DFT (r2SCAN) gives a Zn atom (bonded to 5 O; 3.83 Å from the defect) at an O vacancy (charge 0; the missing O was bonded to 1 In, 1 Ga and 2 Zn; nearest metals In at 1.5 Å, Ga at 1.8 Å, Zn at 2.2 Å, Zn at 2.7 Å and Ga at 3.5 Å) in melt-quenched amorphous InGaZnO4 (quench rate 3 K/ps) (remark: such values missed their lab check; a learned potential made the glass; includes a lasting rearrangement of the glass) a ⁶⁷Zn quadrupolar coupling constant C_Q of 21.0 MHz and an asymmetry parameter η of the electric field gradient tensor of 0.55.